DFT results

With DD-RSH-CAM, we obtain for the iron interstitial in cadmoselite (cadmium selenide) (remark: this charge state isn't settled) a Fe–Se nearest-neighbour bond length for charge +2 of 2.71 Å.